First-principles data

Crystal & Case & Functional & Remark & Result \\
\hline
amorphous ternary oxide containing indium and gallium in a mole ratio of 1 to 2 & Ga atom (bonded to 4 O; 3.71 Å from the defect) at an O vacancy holding one H (charge -1; as H on metal; the missing O was bonded to 3 Ga; nearest metals Ga at 1.6 Å, Ga at 2.1 Å, Ga at 2.9 Å, In at 3.1 Å and In at 3.4 Å) & DFT-r2SCAN & such values missed their lab check; a learned potential made the glass; metals trap two of the electrons, and in HSE06 such forms are almost never as stable as charge +1; includes a lasting rearrangement of the glass & ⁷¹Ga NMR quadrupolar coupling parameter C_Q -14.9 MHz; η (EFG) 0.73 \\
amorphous ternary oxide containing gallium and zinc in a mole ratio of 2 to 1 & Ga atom (neighbours O at 1.81, 1.82, 1.89 and 2.05 Å; nearest metal Zn at 2.81 Å; 2.94 Å from the defect) at an O vacancy (charge +2; the missing O was bonded to 2 Ga and 1 Zn; nearest metals Zn at 2.4 Å, Ga at 2.5 Å, Ga at 2.8 Å, Ga at 2.9 Å and Zn at 3.3 Å) & DFT-r2SCAN & such values missed their lab check; a learned potential made the glass & ⁷¹Ga NMR quadrupolar coupling parameter C_Q 33.8 MHz; η (EFG) 0.66 \\
amorphous Ga2O3 & Ga atom (bonded to 4 O; 3.98 Å from the defect) at interstitial H (charge -1; as H on metal; nearest metals Ga at 1.6 Å, Ga at 2.0 Å, Ga at 3.1 Å, Ga at 3.6 Å and Ga at 3.6 Å) & LAK on r2SCAN geometries & such values missed their lab check; a learned potential made the glass; usually not the lowest form at this charge & ⁷¹Ga NMR quadrupolar coupling parameter C_Q -11.6 MHz \\
amorphous ternary oxide containing indium and gallium in a mole ratio of 1 to 5 & Ga atom (bonded to 5 O; 3.87 Å from the defect) at an O vacancy holding two H (charge +2; as one H on metal and a hydroxyl; the missing O was bonded to 3 Ga; nearest metals Ga at 1.9 Å, Ga at 1.9 Å, Ga at 3.1 Å, Ga at 3.8 Å and Ga at 3.9 Å) & HSE06 on r2SCAN geometries & such values missed their lab check; a learned potential made the glass & ⁷¹Ga NMR quadrupolar coupling parameter C_Q -32.8 MHz \\
amorphous In-Ga-Zn oxide (In:Ga:Zn = 3:2:1) & Ga atom (neighbours O at 1.84, 1.84 and 1.88 Å; H at 1.65 Å; nearest metal In at 3.18 Å; 1.65 Å from the defect) at an O vacancy holding two H (charge 0; as two H on metals; the missing O was bonded to 2 In, 1 Ga and 1 Zn; nearest metals Zn at 1.7 Å, Ga at 2.0 Å, In at 2.8 Å, In at 2.8 Å and In at 3.2 Å) & HSE06 on r2SCAN geometries & such values missed their lab check; a learned potential made the glass; includes a lasting rearrangement of the glass; the sign means little, as η is near 1 & ⁷¹Ga NMR quadrupolar coupling parameter C_Q -11.4 MHz; η (EFG) 0.93 \\
amorphous Ga-Zn oxide (Ga:Zn = 5:1) & Ga atom (bonded to 4 O; 2.47 Å from the defect) at an O vacancy holding two H (charge +2; as one H on metal and a hydroxyl; the missing O was bonded to 3 Ga; nearest metals Ga at 1.8 Å, Ga at 1.8 Å, Ga at 2.5 Å, Ga at 3.3 Å and Ga at 3.4 Å) & DFT-r2SCAN & such values missed their lab check; a learned potential made the glass & ⁷¹Ga NMR quadrupolar coupling parameter C_Q -20.7 MHz; η (EFG) 0.55 \\
amorphous In-Ga-Zn oxide (In:Ga:Zn = 1:4:1) & Ga atom (bonded to 4 O; 2.92 Å from the defect) at an O vacancy holding two H (charge +2; as one H on metal and a hydroxyl; the missing O was bonded to 1 In, 1 Ga and 1 Zn; nearest metals Ga at 2.0 Å, In at 2.2 Å, Zn at 2.2 Å, Ga at 3.2 Å and Ga at 3.8 Å) & LAK on r2SCAN geometries & such values missed their lab check; a learned potential made the glass & ⁷¹Ga NMR quadrupolar coupling parameter C_Q -12.5 MHz \\